crystal; symmetry; system; theory; remark; result
2H-WSe2; P63/mmc; O on Se's site next to interstitial H, 2H polytype, at the measured lattice, charge -1, atom: W with 1 O at 2.21 Å and 5 Se at 2.52 to 2.57 Å, 2.2 Å from the defect; r²SCAN ΔSCF; such values missed their lab check, which had only other elements; "change in tungsten 4f binding energy from its perfect-crystal value -0.36 eV; W 4f BE shift due to initial-state effects, relative to the perfect lattice -0.26 eV; final-state contribution to the W 4f core-level shift relative to the perfect crystal -0.10 eV"
non-crystalline HfO2 on top of a single WSe2 monolayer; -; "W atom (bonded to 6 Se at 2.51 to 2.53 Å; 3.2 Å into the monolayer WSe2 from the interface) in a stack"; r²SCAN ΔSCF on HSE06+D3(BJ) geometries; "atoms' shifts narrowly missed their lab check; one small model of the interface"; core-level W 4f binding-energy shift (relative to the mean line inside the monolayer WSe2) -0.01 eV
tungstenite (tungsten disulphide); P63/mmc, No. 194; V(S)–Cl(S), 2H polytype, at the measured lattice, charge +1, atom: W with 4 S at 2.39 Å and 1 Cl at 2.43 Å, 2.4 Å from the defect; HSE06 ΔSCF on r²SCAN geometries; such values missed their lab check, which had only other elements; change in tungsten 4f binding energy from its perfect-crystal value 0.66 eV
orthorhombic Hf0.5Zr0.5O2 sandwiched between W(001) electrodes with 6.0 additional O atoms/nm²; -; "W atom (bonded to 2 O at 2.13 to 2.17 Å, 1 Cl at 2.44 Å and 7 W at 2.62 to 3.27 Å; bonded to the added Cl; in the electrode's outer plane that the polarization points towards) at Cl on O's site (1.5 Å into the orthorhombic Hf0.5Zr0.5O2 from the electrode's outer plane that the polarization points towards) in a stack"; PBEsol ΔSCF on r²SCAN geometries; "atoms' shifts narrowly missed their lab check; one small model of the interface; the stack has a lower, rebuilt form; includes a wider rearrangement of the stack"; "XPS binding-energy shift of W 4f from the same atom's defect-free value -0.19 eV; W 4f core-level shift in the initial-state approximation, with respect to the same atom in the absence of the defect -0.27 eV; screening part of the defect-induced W 4f core-level shift (same atom, with vs. without the defect) 0.08 eV"
monoclinic IGZO (InGaZnO4); P2/m, No. 10; O(i)–W(In), Ga and Zn ordered in rows, charge +3, on the In site with 6 O at 2.17 to 2.23 Å and the O site with 1 Ga at 1.94 Å and 3 In at 2.21 to 2.23 Å, atom: W with 7 O at 1.88 to 2.24 Å, part of the defect; HSE06 ΔSCF on r²SCAN geometries; such values missed their lab check, which had only other elements; W 4f XPS chemical shift vs. W on the Ga site (q = +3) -0.29 eV
sandwich of m-phase HfO2(010) between tungsten (110) slabs (oxygen content raised by 5.6 atoms per nm²); -; "W atom (bonded to 2 O at 2.08 to 2.09 Å and 9 W at 2.70 to 3.23 Å; bonded to the added O; in the electrode's outer plane) at interstitial O (1.5 Å into the monoclinic HfO2(010) from the electrode's outer plane) in a stack"; LAK ΔSCF on r²SCAN geometries; "atoms' shifts narrowly missed their lab check; one small model of the interface"; XPS binding-energy shift of W 4f from the same atom's defect-free value 0.41 eV